[r2SCAN on HSE06 geometries] alpha-gallium nitride, vacancy–iron defect pair (VGa–FeGa), charge -3, spin 5/2, about C1 symmetry, nucleus: Ga with 4 N at 1.92 to 1.96 Å, 3.2 Å from the atom with the most spin, the lower in isotropic coupling's size of 2 such (remark: the isotropic part lacks core polarization; in a test radical the isotropic part was over 25% off the all-electron value): gallium-69 contact hyperfine constant = 7.68 MHz, ⁶⁹Ga anisotropic hyperfine parameter b (A∥ = a + 2b) = 0.93 MHz